First-principles data

formula, space group, theory, remark, energy of formation [eV/atom]
A15 V3Ga, #223, GGA-PBEsol, doubtful: it includes the strain energy of another functional's geometry, -0.19